First-principles data

[HISS] Ga2AlN2P (100) surface in #44, 6.8-Å-thick slab: electron affinity = 3.14 eV
[HLE16] MnPbTeO6 (11-20) surface in #149, 10.2-Å-thick slab (remark: not the ground state): largest spin moment on one atom = 3.403 μB
[rev-vdW-DF2] AlGeTe3 in Cmc21, sheet, 2 layers: density of states within about 0.2 eV of the Fermi level = 0.430 states/eV per atom
[r2SCAN+rVV10] Na3GaF6 in #148, lead dopant on a gallium site, 1 out of 4: net spin moment of the cell = 1 μB, largest spin moment on one atom = 0.238 μB